First-principles data

MnFe3 (space group P63/mmc, hexagonal) was studied in r2SCAN, where its density of states N(E) averaged over approximately EF ± 0.4 eV equals 0.696 states/eV per atom, its spin polarization near the Fermi level equals -61.86 % and its largest local magnetic moment (spin contribution) equals 3.817 μB.

Within PBEsol, In substituting for Cr in Cu4CrSe4 (space group I-42m) (1 in 4) is found to have a ΔE_sub of 0.73 eV.

a Be2Hf(11-20) slab (space group P6/mmm, hexagonal) (15.1 Å thick layer) was studied in r2SCAN, where its WF equals 4.27 eV.

Within LDA, a neutral Co-on-Cu antisite in CuCoAs (space group P4/nmm) (24-atom cell) is found to have a density of states N(E) averaged over approximately EF ± 0.4 eV of 0.668 states/eV per atom, a total magnetic moment per cell of 0.001 μB and a largest local magnetic moment (spin contribution) of 0.000 μB.